Calculated properties

Au2KRb3H6 (space group P-3m1) was studied in DFT-HSE06, where its calculated VBM–CBM gap equals 2.84 eV.